First-principles data

Calculations on Au4 Ni1 in No. 87 with EAM (force field) yield a Γ-point frequency of the computational cell's topmost phonon branch of 152.6 cm⁻¹.

With r2SCAN, we obtain for FeTaO4 (iron(III) tantalate) in No. 119 (-2.4% biaxial strain in the (001) plane) a Γ-point frequency of the computational cell's topmost phonon branch of 995.7 cm⁻¹, an E(ε) − E(0) of 14.22 meV/atom and an average in-plane normal stress (+ tensile, − compressive) of -7.624 GPa.

Calculations on Mn1 Na2 S4 Sn1 in No. 82 (+3% biaxial strain in the (001) plane, other dimensions held) with HSE06 yield a Γ-point frequency of the computational cell's topmost phonon branch of 356.8 cm⁻¹, a maximum local spin moment of 4.504 μ_B, an E(ε) − E(0) of 11.04 meV/atom and an average in-plane normal stress (+ tensile, − compressive) of 2.109 GPa.

With MACE-MPA-0 (machine-learned potential), we obtain for Ge2 Ni2 Sr1 in No. 69 a Γ-point frequency of the computational cell's topmost phonon branch of 211.8 cm⁻¹.

With HSE06, we obtain for Ca3 Se1 Si3 in No. 65 a Γ-point frequency of the computational cell's topmost phonon branch of 650.8 cm⁻¹.

Calculations on As2 Cs2 Na3 Rb1 in No. 166 with r2SCAN yield a Γ-point frequency of the computational cell's topmost phonon branch of 268.2 cm⁻¹.

Calculations on Ge1 Hf2 O8 Zr1 in No. 82 with r2SCAN yield a Γ-point frequency of the computational cell's topmost phonon branch of 768.5 cm⁻¹ and an excess enthalpy over a mechanical mixture of I-42m Zr3GeO8 and I-42m Hf3GeO8 of -0.420 meV/atom.

Calculations on BaRh2Cd in R-3m with PET-OMat-S (machine-learned potential) yield a Γ-point frequency of the computational cell's topmost phonon branch of 201.2 cm⁻¹.